Calculated properties

Formula; Symmetry; System; Method; Remark; Result
Ti5Pt4Pd; P4/mmm; (110) surface, 7.9 Å film; vdW-DF2; doubtful: it includes the strain energy of another functional's geometry; surface energy σ 1.4 J m⁻²
PbFCl-type calcium hydride chloride; P4/nmm, No. 129; neutral Cl vacancy (V_Cl), 48 atoms/cell; HSE06; -; "calculated maximum gap around the Fermi energy 3.260 eV; calculated highest occupied to lowest unoccupied eigenvalue gap 1.339 eV; net magnetic moment of the simulation cell (spin only) 1 μ_B; maximum site-projected spin moment 0.026 μ_B"
Cd4Zn3SeTe6; R3m; Bi substituting for Te (site 3 of 6), 1 in 18; PBEsol; -; substitution energy 1.8 eV
LuYLa2O6; P21/c, No. 14; La-site Eu (Eu_La), 1 of 8 replaced; MACE-MPA-0+D3(BJ) (machine-learned potential); -; substitution energy 1.5 eV